DFT results

| Crystal | System | Theory | net spin moment [μB per atom] |
|---|---|---|---|
| fluorite-type AmO2 | ε_biax = +1.5% in the (001) plane | PBEsol+SOC | 1.55 |